DFT results

Q: What does HISS give for a hafnium vacancy paired with a tungsten dopant on a hafnium site in m-HfO2 (total magnetic moment 1 μB for q = +1 and 0 μB for q = 0, metastable configuration at q = 0) (remark: one charge is never the lowest (negative U); such barriers missed their lab check, and real ones can be far lower)?
A: The height of the crossing point above the initial-state minimum in the configuration coordinate diagram, electron capture at q = +1 is 1.12 eV and the Eb (Marcus), electron capture, q = +1 is 0.94 eV.